{"compound": "Ta6O", "space_group": "C2/m", "system": "-2.4% biaxial strain in the (001) plane", "method": "optB88-vdW", "mean density of states in a window of roughly ±0.2 eV centred on E_F [states/eV per atom]": 0.541}
{"compound": "antiperovskite Co3MgC", "method": "HSE06", "mean density of states in a window of roughly ±0.2 eV centred on E_F [states/eV per atom]": 0.635, "near-E_F spin polarization [%]": -80.12, "max. atomic spin moment m_s [Bohr magnetons]": 1.887}
{"compound": "Sc3Pb", "space_group": "Pm-3m, cubic", "method": "HSE06", "mean atomic volume [Å3/atom]": 24}
{"compound": "Rb2AuAs", "space_group": "Cmcm", "method": "LDA", "theoretical band gap [eV]": 0.9}